Computed values

We ran HSE06 hybrid DFT on CsIr5S8 (C2/m) and found that its calculated Eg^dir is 1.76 eV.

We ran HSE06 hybrid DFT on Cu2 Te3 Ti1 (#44) and found that its calculated electronic band gap is 1.0 eV.

Experiment gives CdTe (phase not stated) a band gap of 1.5 eV (unstressed). We ran r2SCAN+rVV10 on CdTe (cadmium telluride) (#181) and found that its calculated electronic band gap is 0.6 eV.

When Ba2 Ca2 O1 Sb2 (#139) is calculated with r2SCAN+rVV10, the net magnetization is 0.0 μ_B/atom.

When K2NiF4-type Ba₂ZrO₄ is calculated with r2SCAN+rVV10, the compression modulus is 121 GPa.

We ran r2SCAN+rVV10 on Ga₂Te₅ (digallium pentatelluride) (#87) and found that its compression modulus is 24 GPa.

When B1 Be1 Nd2 O2 (#71) is calculated with r2SCAN meta-GGA, the average volume per atom is 15 A^3/atom.

We ran r2SCAN meta-GGA on C2 Co1 Y1 (#38) and found that its bulk resistivity at room temperature is 58 μΩ·cm.

When Ru1 Si2 (#64) is calculated with r2SCAN meta-GGA, the max. principal κL (300 K, BTE, r2SCAN) is 21.38 W/m-K and the lattice thermal conductivity enhancement on isotopic purification at 300 K (r2SCAN) is 5.5 %.

We ran r2SCAN+rVV10 on Al2 Mg1 Sc1 (#139) and found that its compression modulus is 74 GPa.

We ran G₀W₀@r2SCAN on MgSn3 (Pm-3m) and found that its G0W0 electron lifetime at 2 eV is 10.3 fs, its single-shot GW inelastic MFP of excited electrons at 2 eV is 13.0 nm, its single-shot GW inelastic MFP of excited electrons at 5 eV is 2.5 nm, its quasihole lifetime at 2 eV from one-shot GW is 9.9 fs and its inelastic mean free path (IMFP) of 2 eV holes from G₀W₀ is 12.4 nm.

We ran r2SCAN meta-GGA on Na2 S3 Sn2(201) surface (#8) and found that its E_surf is 0.3 J m-2.